formula, space group, system, measured, method, remark, work function Φ [eV]
ScAu8Ga2(001) slab, No. 12, film thickness 6.5 Å, -, r²SCAN, -, 4.45
MnAu4Ag(101) slab, No. 123, film thickness 12.5 Å, -, r2SCAN+rVV10, not the ground state, 4.79
Ir2Pt(0001) slab, No. 164, film thickness 13.4 Å, -, HISS, -, 5.60
Rh3BSn(100) slab, No. 140, film thickness 8.6 Å, -, r²SCAN, -, 4.36
η-AuSn4(010) slab, No. 68, film thickness 17.6 Å, -, HSE, -, 4.11
Cu5In, P-62m, "(10-10) surface, 11.9 Å film", -, r2SCAN+D3(BJ)-ATM, -, 4.49
ReO3(10-10) slab, No. 191, film thickness 9.3 Å, "ReO3 (Pm-3m): work function 6.75 eV (film, polycrystalline)", HSE, -, 6.94
V5Ru6Zn(010) slab, No. 65, film thickness 18.9 Å, -, GGA-PBEsol, -, 4.93